transition-state theory on rev-vdW-DF2//r²SCAN+rVV10 (no better than guessing on published processes) predicts that the initial uptake of Si2Cl6 with no inhibitor on bare Cu(111) versus methylated amorphous SiO2 (a model of SiOCH), with 2.8 Si-CH3 and 1.4 OH per nm² (precursor at 10 Pa) (remark: this method missed its lab check on sticking probabilities; first steps on ideal surfaces, not a film's selectivity; one patch of a glass that a learned potential made; the limits are for a further step that takes 1 s or no time; the slab may have a lower form; this approach missed its lab check on selectivity; uptake on Cu(111) may be too low) has a lower bound on the uptake rate on Cu(111) relative to that on SiOCH at 550 °C, as log10 of 0.0 and an upper bound on log10 of the uptake-rate ratio, Cu(111) to SiOCH, at 550 °C of 1.9.